Computed values

Within r2SCAN+rVV10, a free-standing (101) slab of tetragonal (P42/nmc) Hf0.5Zr0.5O2 with 6 cation layers (indexed on a 3.6 × 3.6 × 5.2 Å cell, Hf and Zr in alternate planes, with 2 H2O taken up on each face, doped with 1 Ti for Hf per 45 Å² cell, dopants in the outermost cation layer at the face with the higher vacuum level before doping) (remark: not checked against measurements) is found to have a solution energy (taking up rutile TiO2 and giving off monoclinic HfO2) of -0.057 eV per Ti.